At the r²SCAN+rVV10 level, CuAsSe (space group Pnma) shows a magnetic moment of 0.00 μB/atom.

According to DFT (r2SCAN), ZrTaCuGeSi2Se (space group P4/nmm) has a magnetic moment of 0.00 μB/atom.